Calculated properties

compound; space group; method; result
Pd₄Mn₃Ge; I4/mmm, No. 139; DFT (r2SCAN); "volume-specific absorption cross-section σ_abs/V of a small sphere in H₂O (400–700 nm) 13 μm²/μm³; volume-specific absorption cross-section σ_abs/V of a small sphere in H₂O (700–1350 nm) 4.3 μm²/μm³"
Na2GaBS4; I-4; r²SCAN+SOC; "valence-band spin-splitting energy 0.00 meV; conduction-band spin splitting Δc 0.00 meV"